Simulation summary

Co3Fe(100) surface (I4/mmm), 8.7-Å-thick slab | PBEsol | mean nearest-neighbour distance: 2.427 Å | film thickness measured between the outermost atomic centers: 6.910 Å | minimum interatomic distance: 2.406 Å
WDyB4(010) surface (Pbam), 5.8-Å-thick slab | PBEsol | mean nearest-neighbour distance: 1.927 Å | film thickness measured between the outermost atomic centers: 4.218 Å | minimum interatomic distance: 1.691 Å
MoZrHf(100) surface (I4mm), 8.4-Å-thick slab | r2SCAN | mean nearest-neighbour distance: 2.743 Å | film thickness measured between the outermost atomic centers: 6.622 Å | minimum interatomic distance: 2.657 Å
UNi2 (P63/mmc), (10-10) surface, 8.4 Å film | PBEsol | mean nearest-neighbour distance: 2.503 Å | film thickness measured between the outermost atomic centers: 6.987 Å | minimum interatomic distance: 2.365 Å
calcium metagermanate perovskite(100) surface (Pnma), 10.6-Å-thick slab | r2SCAN | mean nearest-neighbour distance: 1.937 Å | film thickness measured between the outermost atomic centers: 9.998 Å | minimum interatomic distance: 1.751 Å
Mg4PdZn2, (0001) film, about 7 Å thick (on the ordered crystal's own axes), with In for the outermost Mg | PBEsol | mean nearest-neighbour distance: 2.757 Å | geometric thickness (center to center of the outermost atoms): 5.652 Å | substituent–host nearest-neighbor distance in the film: 2.751 Å
Al5NiPt2Ru2(110) surface (P4/mmm), 6.4-Å-thick slab | r2SCAN | mean nearest-neighbour distance: 2.517 Å | film thickness measured between the outermost atomic centers: 4.466 Å | minimum interatomic distance: 2.420 Å
Sr3Mg2Au3Sn (Amm2), (010) surface, 6.7 Å film | r2SCAN | mean nearest-neighbour distance: 2.951 Å | film thickness measured between the outermost atomic centers: 5.257 Å | minimum interatomic distance: 2.802 Å